Computed values

Task: estimate the PBEsol ΔSCF on r2SCAN+rVV10 geometries result for an N atom (bonded to N) of intact adsorbed N2 on bare monoclinic HfO2(001) (coverage 0.95 per nm²) (remark: not checked against measurements; the surface is metastable, as it has a lower form; less sure, as electrons probably drifted into a level that the hole pulls down).
Answer: core-level N 1s binding-energy shift (relative to N bonded to N in gaseous N2) -2.31 eV

Q: What does HSE06 ΔSCF give for an N atom (bonded to 1 Al at 1.82 Å and 2 Ga at 1.85 to 1.87 Å; 3.6 Å from the defect's centre; 0.9 Å into the Al0.25Ga0.75N from the interface at the N face (000-1) of Al0.25Ga0.75N) at an N vacancy (charge +1; 2.3 Å into the amorphous Si3N4 from the interface at the N face (000-1) of Al0.25Ga0.75N) in a stack of Al0.25Ga0.75N with Si3N4 films on its polar faces (remark: atoms' shifts narrowly missed their lab check; one small model of the interface; includes a wider rearrangement of the stack; a bond of the stack has broken; a lower structure may be missing)?
A: The core-level N 1s binding-energy shift (relative to the same atom without the defect) is -2.29 eV.

Q: What does PBEsol ΔSCF on r2SCAN+rVV10 geometries give for an N atom (bonded to N, and to N of the surface) of intact adsorbed N2O on GaN(10-10) (clean surface) (θ = 1.01 nm⁻²) (remark: not checked against measurements)?
A: The core-level N 1s binding-energy shift (relative to N bonded to N in gaseous N2O) is -3.70 eV.

Task: estimate the PBEsol ΔSCF on r2SCAN+rVV10 geometries result for an N atom (in a molecule with no bond to the surface; bonded to 2 C; accepting an H bond from O) of intact adsorbed imidazole on OH- and H-passivated Si(100)-2×1 (one of each per dimer, OH lining one side of the row and H the other) (θ = 0.85 nm⁻²) (remark: not checked against measurements; the surface is metastable, as it has a lower form).
Answer: core-level N 1s binding-energy shift (relative to N bonded to 2 C in gaseous imidazole) -0.16 eV

Q: What does r2SCAN ΔSCF on r2SCAN+rVV10 geometries give for an N atom (in Cl4H3N2Si2; bonded to H, N and Si; accepting an H bond from N) of the adsorbed product of the step N-Si(SiCl3)Cl2* + N2H4 → N-Si(SiCl3)Cl(NHNH2)* + HCl (earlier: Si2Cl6 binds at N-H and loses Cl as HCl; SiCl3 = trichlorosilyl) on β-Si3N4(0001) with 6.0 NH2 and 6.0 NH per nm² (coverage 0.67 per nm²) (remark: not checked against measurements; the product may have lower forms)?
A: The core-level N 1s binding-energy shift (relative to N bonded to 2 H and N in gaseous N2H4) is -2.16 eV, the initial-state part of the N 1s shift (relative to N bonded to 2 H and N in gaseous N2H4) is 0.00 eV and the final-state (screening) part of the N 1s shift (relative to N bonded to 2 H and N in gaseous N2H4) is -2.16 eV.